First-principles data

| Compound | Symmetry | System | Functional | Remark | Computed E_gap at the surface [eV] |
|---|---|---|---|---|---|
| Bi2SrO4 | C2/m, no. 12 | (60-1)-oriented surface, top layer Bi, then O (out of 4 O), half a layer of O, Bi, Sr, Bi, half a layer of O, 3 O (out of 4 O), Bi and Sr | r2SCAN+rVV10 | - | 3.07 |
| KSb2PO12S2 | P-1, no. 2 | (010)-oriented surface, top layer half a layer of O, then half a layer of O and OS | DFT (r2SCAN) | - | 4.77 |
| Mo2K3Br9 | P6_3/m, no. 176 | (10-10)-oriented surface, top layer half a layer of KBr, then Br | r2SCAN+U+rVV10 | - | 3.09 |
| zinc metavanadate | Pbcn, no. 60 | (310)-oriented surface, top layer 3 O, then ZnV2 | DFT (r2SCAN) | - | 1.98 |
| C5H10N7NaO2 | P-1 | (101) surface, ending in H2O over N | r2SCAN+rVV10 | - | 4.97 |
| C16H14FeN6S4 | P-1 | (10-1) surface, ending in S over S (out of CS), C (out of CS), H, C and H3N | r2SCAN+rVV10 | - | 0.46 |
| K3Nb3O12B2 | P-62m, no. 189 | (10-10)-oriented surface, top layer half a layer of O, then K | DFT (r2SCAN) | - | 1.16 |
| RuNa2O3 | C2/c, no. 15 | (111)-oriented surface, top layer O, then O | DFT (r2SCAN) | - | 0.18 |
| alpha-Al2Ca3N4 | - | (001)-oriented surface, top layer N, then Ca | DFT (r2SCAN) | - | 1.35 |
| Ti3PbO7 | P2_1/m, no. 11 | (001)-oriented surface, top layer O, then O and Ti | DFT (r2SCAN) | - | 2.36 |
| Y2BaS4 | Pnma, no. 62 | (001)-oriented surface, top layer S, then BaS | r2SCAN+rVV10 | - | 1.96 |
| CuPN2 | I-42d, no. 122 | (110)-oriented surface, top layer N, then CuP | DFT (r2SCAN) | - | 1.39 |
| Eu(BH4)2 | Pbcn | (001) surface, ending in H over H | DFT (r2SCAN) | - | 1.51 |
| monoclinic Dy2O3 | C2/m | (100) surface, ending in half a plane of O over DyO | DFT (r2SCAN) | 4f levels left out | 4.17 |
| Sn2(BF4)F3 | Pnma | (001) surface, ending in Sn over F | r2SCAN+rVV10 | - | 4.72 |
| Ba7NbB6O18 | R-3, no. 148 | (10-10)-oriented surface, top layer 2 O, then BaB2O | DFT (r2SCAN) | - | 0.40 |
| Sr3Te2Se | P-3m1 | (10-10) surface, ending in half a plane of SrSe over SrTe | r2SCAN+rVV10 | - | 1.85 |
| orthorhombic bismuth chromite | - | (010)-oriented surface, top layer half a layer of BiO, then O | r2SCAN+U | - | 1.74 |
| MnHP2O7 | P21/c | (001) surface, ending in Mn over HO4 | r2SCAN+U | - | 1.97 |
| cesium 5-azidotetrazolate | P2_12_12_1, no. 19 | (110)-oriented surface, top layer N, then N (out of CsN), 2 N (out of CN4), 2 N (out of 3 N), C, CsN, N (out of 3 N), CN2 (out of CN4), Cs (out of CsN), N and N | DFT (r2SCAN) | - | 3.54 |
| BeZn3Te4 | I-42m, no. 121 | (001)-oriented surface, top layer half a layer of Zn, then 2 Te | r2SCAN+rVV10 | - | 1.97 |
| AgTiF6 | P-1 | (001) surface, ending in half a plane of Ag over 2 F | DFT (r2SCAN) | - | 0.91 |
| sodium magnesium fluoride | Pnma, no. 62 | (001)-oriented surface, top layer 2 F, then F | DFT (r2SCAN) | - | 6.91 |
| double perovskite IrNd2NaO6 | - | (010)-oriented surface, top layer O, then O and Nd | DFT (r2SCAN) | 4f levels left out | 0.35 |
| BiY3O7 | P-1, no. 2 | (001)-oriented surface, top layer half a layer of Bi, then O | DFT (r2SCAN) | - | 1.73 |
| Cu2Lu2O5 | Pna2_1, no. 33 | (100)-oriented surface, top layer half a layer of O, then Cu, Lu, half a layer of O, O, 2 O, Lu, Cu, Cu, Lu, 2 O, O, 2 O, Lu, Cu, Cu, Lu, 2 O, O, 2 O, Lu, Cu, Cu, Lu, 2 O and O | DFT (r2SCAN) | - | 0.90 |
| SrPdWO6 | P312 | (11-22) surface, ending in half a plane of O over O, half a plane of O and SrPdW | DFT (r2SCAN) | - | 0.81 |
| Ba2MgSi2O7 | P-421m | (100) surface, ending in O over Ba | DFT (r2SCAN) | - | 3.98 |
| MnLa2BaS5 | I4/mcm, no. 140 | (102)-oriented surface, top layer La, then S | DFT (r2SCAN) | - | 1.59 |
| calcium magnesium nitride | P-3m1, no. 164 | (10-11)-oriented surface, top layer Mg, then N | DFT (r2SCAN) | - | 1.75 |
| Ga3AlO6 | P-1 | (010) surface, ending in 2 O over GaAlO2 | DFT (r2SCAN) | - | 3.36 |
| bismuth tungstate | C2/m, no. 12 | (20-1)-oriented surface, top layer O, then O and Bi | DFT (r2SCAN) | - | 2.19 |